Calculated properties

- interstitial H near the interface of monoclinic HfO2(001) on amorphous SiO2, 5.6 Å into the monoclinic HfO2 from interface 2, bonded to 1 O at charge +1, bonded to 3 Hf at charge -1: r2SCAN meta-GGA (remark: one site in one model; a metastable level in HSE06; the H stays a proton, with its electrons on the stack's own atoms; its depth differs with its charge; the same calculation in HSE06 missed its lab check) trap energy above the monoclinic HfO₂ valence band, 0/-1 transition 1.78 eV